First-principles data

Compound & Space group & Theory & Incompressibility [GPa] \\
\hline
FeRhCoGa & F$\bar{4}$3m & SevenNet-0 (machine-learned potential) & 201 \\
Rb$_{2}$GeClI$_{3}$ & Immm & vdW-DF2 & 15 \\